[hybrid DFT (HSE06)] CsSnF2Br (Cm), neutral F vacancy, 35-atom cell, from the pure elements (remark: doubtful: it includes the strain energy of another functional's geometry): formation energy = 4.77 eV
[vdW-DF-C09] ScRhCuSi2 (#119), neutral silicon-on-rhodium antisite (SiRh), 25-atom cell, chemical potentials of the pure elements (remark: doubtful: it includes the strain energy of another functional's geometry): formation energy = 1.70 eV